First-principles data

With PBE+D3(BJ), we obtain for SnHgS3 (R-3) a ρ of 6.095 g/cm3, an average nearest-neighbor distance of 2.504 Å, a lattice constant a of 6.575 Å, a lattice constant c of 18.14 Å and an average nearest-neighbor distance at the 3-coordinate Hg site of 2.487 Å.

In experiments on InLuO3 (P63cm), the density is 8.3 g/cm³. Calculations on InLuO3 (P63/mmc) with DFT (PBE) yield a ρ of 8.085 g/cm3, an average nearest-neighbor distance of 2.148 Å, a lattice constant a of 3.594 Å, a lattice constant c of 12.40 Å and a shortest In nearest-neighbor distance of 2.075 Å.

With DFT (PBEsol), we obtain for Cu2Na (Fd-3m) a ρ of 5.512 g/cm3, an average nearest-neighbor distance of 2.664 Å, a lattice constant a of 7.125 Å and an average nearest-neighbor distance at the 6-coordinate Cu site of 2.519 Å.

Calculations on ordered PdGe0.375Si0.625 (Cm) with DFT (PBEsol) yield a ρ of 8.354 g/cm3, an average nearest-neighbor distance of 2.447 Å, a lattice constant a of 12.24 Å, a length of lattice vector b of 6.993 Å, a lattice constant c of 5.620 Å and an interaxial angle β in the conventional cell of 90.02 deg.

Calculations on RuMo (P4/mmm) with DFT (PBEsol) yield a ρ of 11.42 g/cm3, an average nearest-neighbor distance of 2.721 Å, a lattice constant a of 2.737 Å, a lattice constant c of 3.825 Å and an average nearest-neighbor distance at the 14-coordinate Mo site of 2.883 Å.

Calculations on ordered Ba0.5Ca0.5TiO3 (Cm) with r2SCAN meta-GGA yield a ρ of 5.004 g/cm3, an average nearest-neighbor distance of 2.038 Å, a lattice constant a of 5.617 Å, a length of lattice vector b of 5.578 Å, a lattice constant c of 7.819 Å and an interaxial angle β in the conventional cell of 90.01 deg.

Calculations on Pb6C5Ge (P3m1) with r2SCAN+rVV10 yield a ρ of 9.268 g/cm3, an average nearest-neighbor distance of 2.318 Å, a lattice constant a of 3.668 Å, a lattice constant c of 21.16 Å and an average distance from the Pb site to its first coordination shell of 2.277 Å.

Calculations on PbAgPtMn (F-43m) with DFT (PBEsol) yield a ρ of 13.22 g/cm3, an average nearest-neighbor distance of 2.846 Å, a lattice constant a of 6.572 Å and an average nearest-neighbor distance at the 8-coordinate Pb site of 2.846 Å.

Calculations on VZrC2 (P4/mmm) with DFT (PBE) yield a ρ of 6.208 g/cm3, an average nearest-neighbor distance of 2.208 Å, a lattice constant a of 3.173 Å, a lattice constant c of 4.415 Å and an average nearest-neighbor distance at the 6-coordinate Zr site of 2.232 Å.

Calculations on FeRuAl2O6 (R3) with DFT (PBEsol) (remark: doubtful) yield a ρ of 5.445 g/cm3, an average nearest-neighbor distance of 1.895 Å, a lattice constant a of 4.932 Å, a lattice constant c of 13.33 Å and an average nearest-neighbor distance at the 6-coordinate Al site of 1.933 Å.

With DFT (PBEsol), we obtain for ScBiO3 (R-3c) a ρ of 7.730 g/cm3, an average nearest-neighbor distance of 2.130 Å, a lattice constant a of 5.733 Å, a lattice constant c of 13.67 Å and an average nearest-neighbor distance at the 3-coordinate Bi site of 2.301 Å.

Calculations on Al2GaBN4 (I-42m) with DFT (PBE) yield a ρ of 4.142 g/cm3 and an average nearest-neighbor distance of 1.733 Å.